Simulation summary

We ran optB88-vdW//rev-vdW-DF2 on the splitting of surface-bound HCOOH into surface-bound CHOH and O on the molybdenum (321) surface already carrying 2.4 cyclopentadienyl ligands per square nanometer (simulation cell of 1.67 nm² in the surface plane) (remark: the same calculation in rev-vdW-DF2 missed its lab check on clean surfaces' barriers; the layer has a lower arrangement that the search missed; any barrier to entering the layer is left out) and found that its Ea,app (from the gas-phase reactant) is -1.53 eV.